Simulation summary

Within r2SCAN+rVV10//rev-vdW-DF2, c-[C(CH(CH3)2)CH2CH2CH(CH3)CH2CH2]* → c-[C(CH(CH3)2)CH2CH2CH(CH3)CH2CH]* + H* on Ru(10-11) (remark: the same calculation in rev-vdW-DF2 missed its lab check) is found to have an activation energy from the adsorbed reactant of 0.08 eV.
Within optB88-vdW//rev-vdW-DF2, CH3CH2OH* → CH3CH2O* + H* on Mo(110) precovered with 10.7 F/nm² (A = 1.12 nm²) (remark: the same calculation in rev-vdW-DF2 missed its lab check on clean surfaces' barriers; the layer has a lower arrangement that the search missed; the barrier may be too high, as the path starts above the reactants' lowest state) is found to have an activation energy from the adsorbed reactant of 0.89 eV, a reverse reaction barrier with respect to separately adsorbed products of 1.95 eV and an ETS(covered) − ETS(clean), both relative to the gas phase of 0.22 eV.